Simulation summary

Q: What does r²SCAN give for a dilute Co dopant in Hf₃SiC (space group Cmcm, orthorhombic)?
A: The E_sol(Co) is 0.64 eV, the solution energy of Co referenced to its chemical potential at saturation is 1.20 eV and the change in supercell volume due to one Co atom is -0.4 Å³.